PBEsol gives a (010) film of FeB4 (about 8 Å thick, with Ga for the outermost B) a DOS within ~0.2 eV of E_F of 0.257 states/eV per atom, a spin polarization ratio near the Fermi energy of -10.70 % and a largest local spin magnetic moment μ_spin of 0.727 μB.
PBEsol gives Ta substituting for Sb in LaSbO4 [Pbcn] (1 in 8) a substitution energy E_sub of -5.2 eV.
PBE predicts that rhombohedral Hg2PBr [R3m, #160] has a cell length a of 4.391 Å, a unit cell dimension c of 22.80 Å, a mass density of 6.702 g/cm3, an average nearest-neighbour interatomic distance of 2.601 Å and a shortest interatomic distance of 2.455 Å.
rev-vdW-DF2 predicts that monoclinic HfSeS [Cm, #8] has a mixing energy relative to HfSe2 and HfS2 in the P-3m1 structure of 3.434 meV atom⁻¹.
optB88-vdW gives rhombohedral ordered LiTa0.5Nb0.5O3 [R3, #146] (remark: doubtful: it includes the strain energy of another functional's geometry) a mixing energy relative to LiNbO3 and LiTaO3 in the R3c structure of 1.422 meV atom⁻¹.
r²SCAN+rVV10 gives the (11-20) surface of SrCaO2 [P-6m2] (8.5 Å film) (remark: doubtful: it includes the strain energy of another functional's geometry) a γ_surf of 1.4 J/m².
r²SCAN+D3(BJ) predicts that an atomically thin sheet of monoclinic ordered Sn0.5Ge0.5S2 [P2/m, #10] (1 layer) (remark: doubtful: it includes the strain energy of another functional's geometry) has a ΔE_f of -0.4 eV atom⁻¹.
MS2 predicts that a (100)-oriented tetragonal gallium(III) phosphate surface [I-4, #82] (10.0 Å film) has an electron affinity (EA) of 5.2 eV.